hexagonal Ag2Pt3Ba (P6/mmm)
functional: HSEsol
volume: 19.6 Å³/atom

tetragonal CaCsP (P4/nmm), (001) in-plane biaxial strain of -0.5%
functional: optB88-vdW
volume: 34.1 Å³/atom

hexagonal GaZnIr (P-62m)
functional: PBEsol
volume: 14.4 Å³/atom

trigonal Ag2PdI6 (P-31m)
functional: WC
volume: 30.8 Å³/atom

trigonal In3BN3P (P3m1)
functional: MACE-MPA-0 (machine-learned potential)
volume: 15.5 Å³/atom

rhombohedral CuSr (R-3m), ε_[0001] = -2%, uniaxial
functional: r²SCAN
volume: 30.7 Å³/atom

rhombohedral InZnPtBa (R3m)
functional: r²SCAN
volume: 26.7 Å³/atom

Li2PtSn (F-43m)
functional: r²SCAN
volume: 15.7 Å³/atom

Hf2ZrWN4 (P3m1)
functional: r²SCAN
volume: 11.3 Å³/atom

triclinic I8Br3Cl (P1)
functional: PET-OMAD-S+D3(BJ) (machine-learned potential)
volume: 35.6 Å³/atom

Al4P3As (Amm2), -1.5% biaxial strain in the (010) plane
functional: r²SCAN
volume: 20.6 Å³/atom

orthorhombic MnCoB (Fmmm)
functional: HSE06
remark: doubtful
volume: 9.8 Å³/atom